Within hybrid DFT (HSE06), a neutral Mg vacancy (next to 3 Hf, 3 Mg and 8 Pt) in Mg2HfPt3 (space group P-3m1) (36-atom cell) is found to have a DOS within ~0.4 eV of EF of 0.377 states/eV per atom.